DFT-LDA gives InScSe2 (R3m) a N(E) within ~0.2 eV of EF of 0.068 states/eV per atom.
hybrid DFT (HSE06) gives V substituting for W in Sr2CoWO6 (P21/c) (1 in 4) a calculated energy gap between occupied and unoccupied states of 1.114 eV, a total magnetization of the cell of 13 μ_B and a maximum local spin moment of 3.171 μ_B.
GAM predicts that the (010) face of Cu5Rh (C2/m) (t_film = 3.6 Å) (remark: doubtful: it includes the strain energy of another functional's geometry) has an E_surf of 1.56 J/m².
DFT (r2SCAN) predicts that a Sr_i[0] center in Rh2SrO6 (P-31m) (27-site supercell) has a maximum host-atom displacement of 0.297 angstrom.
DFT (PBEsol) gives a Bi_Ge center (5-fold site) in PtBaGe3 (I4mm) (1-in-15 replacement) a N(E) within ~0.4 eV of EF of 0.330 states/eV per atom.
r2SCAN+D3(BJ) predicts that a sheet of ZrTiTe4 (C2/m) (2 layers) has a N(E) within ~0.2 eV of EF of 0.270 states/eV per atom.
DFT (PBEsol) predicts that a Ge_As center (site 4 of 4) in AlGa5N2As4 (Cm) (1-in-12 replacement) (remark: doubtful: it relaxed to a cell whose proportions differ from the given one's by over 8%) has a N(E) within ~0.4 eV of EF of 0.107 states/eV per atom.
MVS predicts that GaPdRh (I4mm) has a N(E) within ~0.2 eV of EF of 0.493 states/eV per atom and a Fermi velocity averaged over the Fermi surface of 5.964 10⁵ m/s.
DFT (PBEsol) predicts that InCoIrSc (F-43m) has an elastic constant C44 of 98.49 GPa, a Hill-averaged Poisson ratio of 0.308, an aggregate compressional wave velocity VP of 4.962 km s⁻¹, a transverse acoustic velocity vT in polycrystalline form of 2.613 km s⁻¹ and a ΘD (elastic) of 349.3 K.
DFT (r2SCAN) gives a (110)-oriented film of Pd2TiZr (~13 Å thick, indexed on the ordered crystal's axes, outermost Pd replaced by Zn) a N(E) within ~0.2 eV of EF of 0.782 states/eV per atom, a spin polarization P close to the Fermi level of 0.85 % and a maximum local spin moment of 1.234 μ_B.
DFT (PBEsol) gives Si substituting for Al in BaAl2Ti2O8 (P-3) (1 in 4) a total magnetization of the cell of 1 μ_B and a maximum local spin moment of 0.472 μ_B.
MACE-MPA-0 (machine-learned potential) predicts that a V_Tl[0] center in Tl2SeBr6 (I4/m) (36-atom supercell, referenced to the pure elements) has a defect formation enthalpy ΔHf of 1.71 eV.